tetragonal HoRh$_2$B$_2$C (I4/mmm, tetragonal)
functional: r2SCAN
states at the Fermi level: 0.33 per eV per atom

monoclinic Na$_2$UNp$_2$Se$_6$ (C2/m, monoclinic)
functional: r²SCAN+rVV10
electron density of states mass: 2.3 m_e
effective density of conduction states at 300 K: 8.8e+19 per cm³
distance to the next conduction band of its spin: 0.29 eV
distance to the conduction bottom of the other spin: 1.12 eV
hole mass: 1.0 m_e
hole density of states mass: 1.1 m_e